Calculated properties

a-Al2O3 with 7.2 F/nm², ligand transfer F* + BCl3 → Cl* + BFCl2, which hands Cl to a top Al atom (originally bonded to 2 O and 2 F), 1.11 nm² supercell by ωB97M-V//r²SCAN+rVV10 (remark: not checked against measurements; one patch of a glass that a learned potential made; the surface is metastable, as it has a lower form) => adsorption energy before reaction (negative if bound) -0.55 eV, reaction energy from the separated reactants to the separated products -0.41 eV, E(adsorbed products) − E(separated reactants) -0.89 eV, energy change on desorption of the gaseous product 0.49 eV